RPBE//rev-vdW-DF2 run on splitting of chemisorbed SiHBr3 into adsorbed SiBr3 and a hydrogen adatom on Si-terminated Mo3Si(110) (remark: the barrier may be too low, as DFT didn't follow the whole path; it probably has a faster way to split) finished: energy of the transition state relative to the gas-phase reactant = 0.79 eV
optB88-vdW//rev-vdW-DF2 run on the reaction ZnCl2* → ZnCl* + Cl* on Rh(111) precovered with 11.9 Zn per nm², 1.01 nm² cell (remark: the same calculation in rev-vdW-DF2 missed its lab check on clean surfaces' barriers; the surface itself rearranges) finished: energy of the transition state relative to the gas-phase reactant = -2.94 eV
RPBE//rev-vdW-DF2 run on *AlClI2 → *AlClI + *I on the Al/Co-terminated CoAl(110) facet finished: energy of the transition state relative to the gas-phase reactant = -2.00 eV
RPBE//rev-vdW-DF2 run on the reaction CH2CNH* → CH2CN* + H* on Cu(111) finished: energy of the transition state relative to the gas-phase reactant = 0.76 eV
RPBE//rev-vdW-DF2 run on elementary step SiH3CH3* + * → CH3* + SiH3* on Si-terminated TiSi2(111) in the C54 phase finished: energy of the transition state relative to the gas-phase reactant = 1.05 eV
r2SCAN+rVV10//rev-vdW-DF2 run on reaction Cu(acac)2* → Cu(acac)* + acac* on Al-terminated θ-CuAl2(001) precovered with 1.6 acac per nm², 1.83 nm² cell, acac: acetylacetonate (remark: the same calculation in rev-vdW-DF2 missed its lab check on clean surfaces' barriers; the barrier may be far too high, as the path may not begin at the reactant's lowest pose; the saddle has no imaginary mode on a rigid slab; the surface itself rearranges) finished: energy of the transition state relative to the gas-phase reactant = -3.60 eV
RPBE//rev-vdW-DF2 run on MoO2Cl2* dissociation into MoOCl2* and O* on the Si-terminated (112) surface of tetragonal MoSi2 with 8.1 preadsorbed Cl atoms per nm², 1.24 nm² cell (remark: the layer has a lower arrangement that the search missed; the surface itself rearranges; the layer rearranges into a higher form than its reference, and a lower one may exist; may include a further rebuilding of the surface) finished: energy of the transition state relative to the gas-phase reactant = 2.08 eV, energy of the transition state less that on the clean surface, both relative to the gas = 2.96 eV
RPBE//rev-vdW-DF2 run on reaction NbCp(CO)4* → Nb(CO)4* + (Cp)* on Si-terminated NbSi2(10-12) (remark: the barrier may be far too high, as the path may not begin at the reactant's lowest pose) finished: energy of the transition state relative to the gas-phase reactant = 1.65 eV